Computed values

Cl6MoNa3 (P-31c, #163) by r2SCAN+U+rVV10 => B_0 24 GPa
AuRh2Si (P4/mmm, #123) by DFT (r2SCAN) => B_0 208 GPa
Ca6P2NS (P21/c) by DFT (r2SCAN) => worst-axis resistivity scaling figure of merit ρ_0 × λ 287 ×10⁻¹⁶ Ω m², spin polarization of the current 99 %
LaMn4Se8 (R-3m, #166) by r2SCAN+rVV10 => lanthanum 5d density of states at the Fermi energy per eV per lanthanum atom 0.19, lanthanum 4f density of states at the Fermi energy per eV per lanthanum atom 0.10, manganese 3d density of states at the Fermi energy per eV per manganese atom 0.48, selenium 4p density of states at the Fermi energy per eV per selenium atom 0.54
Co2Y2Zn (C2/c, #15) by DFT (r2SCAN) => relative change in magnetic moment per unit volumetric strain, (dM/M)/(dV/V) 3.84, bulk modulus under hydrostatic loading 69.3 GPa
Cr2GaNa3O6 (C2/m, #12) by r2SCAN+U => hole mass along the b-axis 7.8 m0, hole effective mass at 9° from the normal to the bc plane 8.4 m0, m_h* (9° from c) 11 m0
BiCe2N (P4/nmm, #129) by r2SCAN+rVV10 => shear modulus 31.0 GPa, Young's modulus of elasticity 79.4 GPa, Poisson's ratio σ 0.28, volumetric mass density 8.08 g/cm³, bulk modulus under hydrostatic loading 60.1 GPa, universal anisotropy index A^U 1.9
AcLa5N6 (C2/m, #12) by DFT (r2SCAN) => electron DOS effective mass 0.61 m0, effective DOS N_c (T = 300 K) 1.2e+19 cm^-3, energy difference between the first and second conduction bands 1.18 eV, effective mass of a hole (m*_h) 0.67 m0, m_dh* 1.6 m0, valence band effective density of states N_v at 300 K 5.1e+19 cm^-3
K3O4Tc (Pmn21, #31) by DFT (r2SCAN) => electron effective mass m* 9.70 m0
AgGa3Pt4Sr2 (P-4m2, #115) by DFT (r2SCAN) => optical absorption per unit volume of a small spherical particle in water between 400 and 700 nm 24 μm²/μm³, optical absorption per unit volume of a small spherical particle in water between 700 and 1350 nm 5.0 μm²/μm³
MgPd3Sn2 (C2/m, #12) by DFT (r2SCAN) => mean atoms-in-molecules (AIM) basin volume for Mg 6.6 Å³, mean atoms-in-molecules (AIM) basin volume for Pd 21.1 Å³, mean atoms-in-molecules (AIM) basin volume for Sn 21.5 Å³
Ba2CaMg9 (R-3m, #166) by DFT (r2SCAN) => V/N 30 A^3/atom